Calculated properties

Within rev-vdW-DF2//r²SCAN+rVV10, the reaction AlMe2(OiPr) → AlC4H10O* + CH3* (AlMe2(OiPr) = isopropoxodimethylaluminium) on bare W(110) slab (1.13 nm² cell) (remark: not checked against measurements) is found to have a reaction energy with the products still adsorbed and the surface annealed, referenced to the separated reactants of -2.96 eV.